K2HgSiSe4 (I-42m), uniaxial strain ∥ [001]: +2.4%, transverse dimensions constant; DFT-PBEsol (remark: without LO-TO splitting); highest Γ-point phonon frequency: 388 cm-1